Calculated properties

At the SevenNet-l3i5 (machine-learned potential) level, neutral fluorine at an interstitial site (F(i)) in GeSi4C [P3m1] (24 atoms per supercell, pure elements as reference) (remark: doubtful) shows an energy of formation of -2.31 eV.